Simulation summary

## [WO₂(C₉H₆NO)(OH)(H₂O)] in aqueous solution, distorted octahedral, singlet, ligand bound by 1 phenolic O and 1 ring N; ligand, in any protonation state: 8-hydroxyquinolinate
B3LYP-D4/C-PCM with no outer waters results
bond length from W to the ligand's phenolic O: 2.001 Å
W–N(ring) bond length: 2.329 angstrom
shortest bond length from W to oxo: 1.734 Å
longest bond length from W to oxo: 1.746 Å
length of the W–O(H) bond: 1.923 angstrom
r(W–O_water): 2.382 angstrom